Computed values

gaseous InMe3(NMe3), name: trimethyl(trimethylamine)indium; ωB97X-D3(BJ); In–C distance (center to ligand) 2.170 Å; In–N distance 2.386 Å; angle subtended at In by two C atoms 118 degrees; C-In-N bond angle 98 degrees
gaseous InMe3(NCMe), NCMe: acetonitrile; PBE0-D3(BJ); In-C bond length (central atom to ligand) 2.174 Å; In-N bond length (central atom to ligand) 2.475 Å; intrinsic atomic orbital partial charge on the central indium 0.94 e; QTAIM atomic charge q(In) at the central atom 1.30 e
gas-phase insertion pathway from In(CH3)3 + SiF2 to In(SiF2CH3)(CH3)2; ωB97X-D3(BJ); In–C distance in the product (broken bond) 3.82 Å; Mayer bond order of the broken In-C bond in the product 0.00; length of the new indium–silicon bond in the reaction product 2.56 Å; Mayer bond order (MBO) of the newly formed In–Si bond in the product 0.90; length of the new silicon–carbon bond in the reaction product 1.86 Å; Mayer bond order (MBO) of the newly formed Si–C bond in the product 1.12
gaseous In(iPr)Cl2; PBE0-D3(BJ); In-C bond length (central atom to ligand) 2.164 Å; In-Cl bond length (central atom to ligand) 2.333 Å; intrinsic atomic orbital partial charge on the central indium 0.95 e; QTAIM atomic charge q(In) at the central atom 1.41 e
gaseous InMe3(NHMe2); PBE0-D3(BJ); In-C bond length (central atom to ligand) 2.180 Å; In-N bond length (central atom to ligand) 2.414 Å; intrinsic atomic orbital partial charge on the central indium 0.91 e; QTAIM atomic charge q(In) at the central atom 1.28 e
gaseous InEtCl⁺, singlet, cation of: chloro(ethyl)indium; ωB97X-D3(BJ); In–C distance (center to ligand) 2.113 Å; In–Cl distance 2.219 Å; C-In-Cl bond angle 179 degrees
gaseous InMe(NEt2)⁺, singlet, cation of: (diethylamido)(methyl)indium; ωB97X-D3(BJ); In–C distance (center to ligand) 2.071 Å; In–N distance 1.936 Å; C-In-N bond angle 180 degrees
gaseous In(CH2Ph)Cl2⁺, doublet, cation of: (benzyl)dichloroindium; ωB97X-D3(BJ); In–C distance (center to ligand) 2.287 Å; In–Cl distance (center to ligand) 2.258 Å; C-In-Cl bond angle 112 degrees; angle subtended at In by two Cl atoms 136 degrees
gaseous InMe(NiPr2)⁻, singlet, anion of: (diisopropylamido)(methyl)indium; ωB97X-D3(BJ); In–C distance (center to ligand) 2.288 Å; In–N distance 2.180 Å; C-In-N bond angle 95 degrees
exchange reaction In(CH3)3(g) + AlH3(g) → InH(CH3)2(g) + AlH2(CH3)(g); ωB97X-D3(BJ); reacting In-C bond length in reactant 1 2.15 Å; Mayer bond order (MBO) of the reactive In–C bond in the first reactant 1.03; atomic charge of In in the first reactant from Hirshfeld population analysis 0.60 e; Al–H bond length (reacting bond, second reactant) 1.59 Å; Mayer bond order in reactant 2 of the Al–H bond involved in the reaction 0.95; Hirshfeld charge on Al in the second reactant 0.49 e
gaseous InMe(NH2)2⁻, doublet, anion of: diamido(methyl)indium; ωB97X-D3(BJ); In–C distance 2.215 Å; In–N distance (center to ligand) 2.143 Å; C-In-N bond angle (min.) 107 degrees; widest angle at indium between In–C and In–N bonds 111 degrees; angle subtended at In by two N atoms 103 degrees
gaseous InMe2(NSi2H6), NSi2H6: disilylamido; PBE0-D3(BJ); In-C bond length (central atom to ligand) 2.140 Å; In-N bond length (central atom to ligand) 2.094 Å; intrinsic atomic orbital partial charge on the central indium 1.04 e; QTAIM atomic charge q(In) at the central atom 1.34 e
gaseous InEtCl2, name: dichloro(ethyl)indium; ωB97X-D3(BJ); In–C distance (center to ligand) 2.128 Å; In–Cl distance (center to ligand) 2.320 Å; C-In-Cl bond angle (min.) 121 degrees; widest angle at indium between In–C and In–Cl bonds 127 degrees; angle subtended at In by two Cl atoms 111 degrees
gaseous InMe2(hmds), hmds: bis(trimethylsilyl)amido; PBE0-D3(BJ); In-C bond length (central atom to ligand) 2.150 Å; In-N bond length (central atom to ligand) 2.087 Å; intrinsic atomic orbital partial charge on the central indium 1.04 e; QTAIM atomic charge q(In) at the central atom 1.37 e
the gas-phase ligand exchange In(CH3)3 + Zn(C2H5)2 → In(C2H5)(CH3)2 + Zn(C2H5)(CH3); ωB97X-D3(BJ); length of the newly formed In–C bond in the first product 2.16 Å; MBO(In–C) for the new bond in the first product 0.97; net atomic charge of In in the first product by Hirshfeld partitioning 0.59 e; newly formed Zn–C bond distance in product 2 1.94 Å; BO_Mayer(Zn–C) of the new bond in product 2 1.01; Hirshfeld (stockholder) charge on the second product's Zn atom 0.48 e
gaseous In(CF3)2⁺, singlet, cation of: bis(trifluoromethyl)indium; ωB97X-D3(BJ); In–C distance (center to ligand) 2.200 Å; angle subtended at In by two C atoms 180 degrees
gaseous InMe(PH3)⁺, doublet, cation of: methyl(phosphine)indium; ωB97X-D3(BJ); In–C distance 2.186 Å; In–P distance 2.776 Å; C-In-P bond angle 107 degrees
gaseous InMe2F⁻, doublet, anion of: fluorodimethylindium; ωB97X-D3(BJ); In–C distance (center to ligand) 2.219 Å; In–F distance 2.068 Å; angle subtended at In by two C atoms 113 degrees; C-In-F bond angle 103 degrees
gaseous InMeEt⁻, singlet, anion of: ethyl(methyl)indium; ωB97X-D3(BJ); In–C distance (center to ligand) 2.286 Å; angle subtended at In by two C atoms 93 degrees
gaseous In(CH2Ph)Cl2⁻, doublet, anion of: (benzyl)dichloroindium; ωB97X-D3(BJ); In–C distance (center to ligand) 2.230 Å; In–Cl distance (center to ligand) 2.461 Å; C-In-Cl bond angle 103 degrees; angle subtended at In by two Cl atoms 106 degrees
gaseous InMe(OtBu)⁺, singlet, cation of: (tert-butoxo)(methyl)indium; ωB97X-D3(BJ); In–C distance (center to ligand) 2.074 Å; In–O distance 1.895 Å; C-In-O bond angle 174 degrees
gaseous InMe2(NSi2H6)⁺, doublet, cation of: (disilylamido)dimethylindium; ωB97X-D3(BJ); In–C distance (center to ligand) 2.100 Å; In–N distance 2.272 Å; angle subtended at In by two C atoms 158 degrees; C-In-N bond angle 101 degrees
an intermediate of the gas-phase ligand exchange In(CH3)3 + AlI3 → In(CH3)2I + Al(CH3)I2, singlet, with both the old and the new bonds, off the path; ωB97X-D3(BJ); In–C separation for the bond that undergoes scission in the reaction 2.59 Å; In-C MBO (bond broken on reaction) 0.28; Al–I separation for the bond that undergoes scission in the reaction 2.62 Å; Al-I MBO (bond broken on reaction) 0.71; distance between the In and I atoms that become bonded in the reaction 2.80 Å; Mayer bond order of the new In–I bond made by the reaction 0.56
gaseous InMe(OiPr)⁻, singlet, anion of: isopropoxo(methyl)indium; ωB97X-D3(BJ); In–C distance (center to ligand) 2.294 Å; In–O distance 2.136 Å; C-In-O bond angle 96 degrees
gaseous InMeI2, name: diiodo(methyl)indium; ωB97X-D3(BJ); In–C distance 2.126 Å; In–I distance (center to ligand) 2.616 Å; C-In-I bond angle 123 degrees; angle subtended at In by two I atoms 114 degrees
gaseous InMe2(NMe2); PBE0-D3(BJ); In-C bond length (central atom to ligand) 2.149 Å; In-N bond length (central atom to ligand) 2.035 Å; intrinsic atomic orbital partial charge on the central indium 0.97 e; QTAIM atomic charge q(In) at the central atom 1.32 e
gaseous InMeI⁻, singlet, anion of: iodo(methyl)indium; ωB97X-D3(BJ); In–C distance 2.263 Å; In–I distance 2.903 Å; C-In-I bond angle 91 degrees
gaseous InMe2(OtBu)⁺, doublet, cation of: (tert-butoxo)dimethylindium; ωB97X-D3(BJ); In–C distance (center to ligand) 2.092 Å; In–O distance 2.279 Å; angle subtended at In by two C atoms 162 degrees; C-In-O bond angle (min.) 98 degrees; widest angle at indium between In–C and In–O bonds 100 degrees
gaseous InMe2(dmae), dmae: 2-dimethylaminoethoxo; PBE0-D3(BJ); In-C bond length (central atom to ligand) 2.158 Å; In-O bond length (central atom to ligand) 2.065 Å; In-N bond length (central atom to ligand) 2.390 Å; intrinsic atomic orbital partial charge on the central indium 1.04 e; QTAIM atomic charge q(In) at the central atom 1.44 e
gaseous InMe3, name: trimethylindium (TMIn); ωB97X-D3(BJ); In–C distance (center to ligand) 2.153 Å; smallest ∠(C–In–C) 119 degrees; largest C–In–C bond angle 121 degrees
gaseous InMeCl⁺, singlet, cation of: chloro(methyl)indium; ωB97X-D3(BJ); In–C distance 2.081 Å; In–Cl distance 2.211 Å; C-In-Cl bond angle 180 degrees
gaseous InMe2(NHtBu)⁺, doublet, cation of: (tert-butylamido)dimethylindium; ωB97X-D3(BJ); In–C distance (center to ligand) 2.100 Å; In–N distance 2.279 Å; angle subtended at In by two C atoms 156 degrees; C-In-N bond angle 102 degrees